Computed values

AgInAu4 (R3, rhombohedral) by PBEsol → E_form -0.11 eV/atom
Hg4CuP3 (P-6m2, hexagonal), under 1 GPa by PBEsol → mean atomic volume 20.0 Å^3/atom